Calculated properties

According to r²SCAN+rVV10 + harmonic transition-state theory on rescaled r²SCAN geometries and vibrations, I_i migration in iridium dioxide (IrO2) (P4_2/mnm) (in the direction of most rapid transport, [001]) (remark: not checked against measurements; the small cell strains the interstitial, raising its energy; in at least one functional the barrier is too small to resolve; most of the impurity would be trapped at vacancies, so a measured diffusivity would be lower; reaching this path from the most stable site may cost more) has a common logarithm of the diffusion constant in m² s⁻¹ at 100 °C of -8.5, a common logarithm of the diffusion constant in m² s⁻¹ at 400 °C of -7.8, a common logarithm of the diffusion constant in m² s⁻¹ at 800 °C of -7.5, a diffusion Ea (local Arrhenius slope, 400 °C) of 0.11 eV and a log10 of the diffusion pre-exponential factor D0 (m²/s) at 400 °C of -7.0.
According to optB88-vdW on rev-vdW-DF2 geometries, an ordered monolayer of the silanetriol C4H12O3Si (O-H* + R-Si(OH)3 → O-Si(OH)2R* + H2O, R = butyl) on hydroxylated rutile SnO2(110), with 4.7 terminal OH and 4.7 bridging OH per nm² (Γ = 4.66 molecules nm⁻², 2/cell) (remark: this kind of calculation missed its lab check; sensitive to the slab's thickness; such changes were mostly too negative; the silanes aren't cross-linked; includes a rearrangement of the surface) has a work function shift ΔΦ on coating (vacuum-level step, excluding band bending) of 0.10 eV.
At the TASK on r²SCAN geometries level, cubic SrTiO3 (Pm-3m) with Ce on 6.25% of the Sr sites (1.0×10²¹ cm⁻³) (periodic array of neutral dopants, at the undoped r2SCAN lattice, no spin-orbit coupling) (remark: not checked against measurements; forms that distort the whole host were lower; one dopant per cell can't show mixed charge states) shows a number of free electrons donated by each dopant atom of 1.
According to r²SCAN+rVV10, the etch step NF3(g) → 2 F (each on 1 Hf) + NF (on 1 O), with the surface's Hf-O parted (NF3 breaking its N-F bond) on bare amorphous HfO2 (1.19 nm² cell) (remark: one patch of a glass that a learned potential made) has a ZPE correction to the activation energy from the adsorbed state of -0.04 eV, a zero-point contribution to the energy of the transition state above the separated reactants of 0.00 eV, a ZPE correction to the adsorption energy before reaction of 0.04 eV and a zero-point energy correction to the reaction energy, from separated reactants to product of 0.01 eV.
At the LAK with a full core hole on r²SCAN geometries level, an O atom (neighbours Ga at 1.86 Å (which has 5 O), Ga at 1.89 Å (6 O), Ga at 1.94 Å (5 O)) in a-InGaO (In:Ga = 1:2) (undefected host, quenched structure no. 2, broadening width 1 eV, energies corrected to reproduce the experimental peak in ZnO) (remark: such values missed their lab check; a learned potential made the glass) shows an oxygen K-edge XAS onset (0.25 Mb cross-section threshold) of 532.80 eV, a centroid energy of the O K-edge absorption spectrum between 528 and 548 eV of 538.88 eV, a 1st peak energy in O K-XANES (of 3 peaks) of 534.3 eV, a photon energy of O K-edge absorption peak 2 of 3 of 539.4 eV and an O K-edge XAS peak energy E_peak (3rd of 3) of 544.7 eV.
According to rev-vdW-DF2 with spin-orbit coupling, AbA BcB-stacked Janus bilayer MoSSe (S-Mo-Se/Se-Mo-S) (with +2% biaxial strain applied, stacking notation starts at the bottom, capitals mark anions) (remark: not checked against measurements) has an energy of the valence band top at the Gamma point measured from the vacuum level above of -5.951 eV, a layer 1 character of the valence-band maximum (bottom layer = 1) of 44 %, a layer 2 character of the valence-band maximum (bottom layer = 1) of 56 %, a CBM at K vs. vacuum (top surface) of -4.941 eV, a contribution of layer 1 from the bottom to the conduction band minimum of 100 % and a contribution of layer 2 from the bottom to the conduction band minimum of 0.00 %.
At the r²SCAN+rVV10 level, cubic rocksalt (B1) GaN with calcium and niobium substituting 25% and 12.5% of the cations, respectively (zero stress, one Ga30Ca12Nb6N48 special quasirandom structure (SQS)) (remark: this method missed its lab check) shows a ΔE relative to wurtzite of 274.3 meV per formula unit.
At the r2SCAN level, an In atom (bonded to 6 O and 1 H; to 6 O without the defect; 1.96 Å from the defect) at interstitial H (charge -1; as H on metal; nearest metals Zn at 1.7 Å, Zn at 2.0 Å, In at 2.0 Å, In at 2.8 Å and Zn at 3.3 Å) in a-InZnO (In:Zn = 1:2) (remark: such values missed their lab check, which had only other elements; a learned potential made the glass; it may ionize in a larger cell; usually not the lowest form at this charge) shows a ¹¹⁵In NQCC (C_Q) of -94 MHz and an electric field gradient asymmetry parameter of 0.69.
According to r2SCAN, a nearest-neighbor C_As–S_As pair in zinc-blende gallium(III) arsenide (charge state 0) (remark: such values missed their lab check, which had only other elements; one k-point can split like atoms by about 0.3 eV) has an initial-state Ga 2p core-level binding energy shift relative to the pristine crystal for an atom 1.3 Å from the defect center of 0.37 eV, an initial-state chemical shift of the Ga 2p binding energy with respect to the defect-free host, averaged over 2 atoms located 2.9 Å from the center of the defect of -0.10 eV, an initial-state chemical shift of the Ga 2p binding energy with respect to the defect-free host, averaged over 2 atoms located 3.2 Å from the center of the defect of 0.42 eV, an initial-state Ga 2p core-level binding energy shift relative to the pristine crystal for an atom 3.9 Å from the defect center of -0.07 eV, an initial-state Ga 2p core-level binding energy shift relative to the pristine crystal for an atom 4.2 Å from the defect center of 0.54 eV and an initial-state chemical shift of the Ga 2p binding energy with respect to the defect-free host, averaged over 2 atoms located 5.8 Å from the center of the defect of -0.12 eV.
According to a mean-field microkinetic model on RPBE//rev-vdW-DF2 (worse than guessing on published processes), thermal ALD of NiAl on Al-terminated NiAl(100) from Ni(dmap)2, then Al(CH3)3, then H2 (doses: 10 Pa for 2 s then 100 Pa for 10 s then 100 Pa for 10 s, with 5 s purges, dmap: 1-dimethylamino-2-propoxide) (remark: this model missed its lab check; growth from the precursor alone may be false; the precursor already loosens a ligand as it lands; the model has no sink for the precursor's carbon, so any that stays limits growth; saturation is unsure, as dense layers rebuild the surface; unlimited, CVD-like growth from an endless supply of gas, off the film's composition, with solid C favoured; not yet steady) has a net Al gain per ALD cycle at a substrate temperature of 100 °C of 0.00 atoms/nm² and a net Ni gain per ALD cycle at a substrate temperature of 100 °C of 0.16 atoms/nm².
According to HSE06-D3(BJ)//r²SCAN+rVV10, the reaction AlCl3(g) → AlCl2* + Cl* (dissociative adsorption; the two halves go to the two atoms of one dimer) at whichever two nearby dimer atoms give the lowest path (bare Si and bare Si) on clean silicon (001) surface with the 2×1 reconstruction (2.36 nm² supercell) (remark: its k-points omit Γ, so the gap may be too wide; the saddle may be that of another motion) has a theoretical HOMO–LUMO gap of the thin slab at the TS (including surface states) of 0.99 eV.
According to HSE06, Zn_Al near the a-Al2O3/a-InGaZnO4 interface (0.4 Å into the amorphous Al2O3 from interface 2, at a site bonded to 4 O, Fermi level at the VBM of amorphous InGaZnO4, against hcp Zn and fcc Al) (remark: one site in one model; not converged with the cell's size; a hybrid's energy for a metal is a doubtful reference; not checked against measurements) has a formation energy, charge state 0 of 6.03 eV.